DFT results

When Nb₂Mo₂CN₃ (No. 156) (at 3 gigapascals) is calculated with PBEsol, the volume is 10.3 A^3/atom.
We ran PBEsol on Ni5LiP (P4/mmm) (+4.5% uniaxial strain along [110]) and found that its volume is 11.1 A^3/atom.
When Hf₂ZrGeS₈ (No. 65) is calculated with r2SCAN, the calculated density is 4.892 g/cc, the ⟨dNN⟩ is 2.459 angstrom, the unit-cell parameter a is 8.350 angstrom, the lattice constant b is 8.493 angstrom, the c-axis length is 7.441 angstrom and the mean S-site bond distance (CN = 3) is 2.511 angstrom.
We ran PBEsol on PrAuO₃ (No. 167) (at the lattice parameters of PrCuO₃) and found that its net spin moment is 0.39 μ_B/atom.
We ran r2SCAN on MoRu₅ (No. 65) (at 1.5 gigapascals) and found that its unit-cell parameter a is 3.806 angstrom, its lattice constant b is 11.49 angstrom, its c-axis length is 3.804 angstrom, its calculated density is 12.00 g/cc, its ⟨dNN⟩ is 2.672 angstrom and its smallest first-neighbour distance of ruthenium is 2.660 angstrom.
When B₂Al₃As₄Sb (No. 44) is calculated with PET-OMat-S (machine-learned potential), the G_VRH is 45.63 GPa, the E_VRH is 114.6 GPa, the Poisson's ratio νH in the Hill approximation is 0.256, the empirical Vickers hardness estimate is 6.890 GPa, the longitudinal wave velocity of the polycrystalline aggregate is 5.740 km s⁻¹ and the isotropic aggregate VS is 3.288 km s⁻¹.
We ran PBEsol on Na₂O (No. 136) and found that its enthalpy of formation is -1.19 eV/atom. As measured, Na2O (α, cubic) has a formation enthalpy of -418 kJ/mol (298 K).
We ran PET-OMat-S+D3(BJ) (machine-learned potential) on Cs2Sb2TeSe3 (P1) and found that its bulk modulus K is 10 GPa.
When Ca₂CdH₆ (No. 139) is calculated with SevenNet-l3i5 (machine-learned potential) (remark: doubtful: it relaxed to a cell whose proportions differ from the given one's by over 8%), the G_VRH is 20.34 GPa, the E_VRH is 52.28 GPa, the second-order elastic constant C11 is 100.0 GPa, the second-order elastic constant C12 is 16.34 GPa, the second-order elastic constant C13 is 33.49 GPa and the second-order elastic constant C33 is 36.68 GPa.
We ran HSE12 on CaInNO (Pca21) (on the lattice of CaGaNO) and found that its calculated minimum direct energy gap is 2.979 eV.
When RuAg₇ (No. 139) is calculated with LDA, the calculated bandgap is 0.00 eV.
When VTiNbS6 (Cm) (-2.25% uniaxial strain along [010], other dimensions held) is calculated with LDA, the net spin moment is 0.00 μ_B/atom.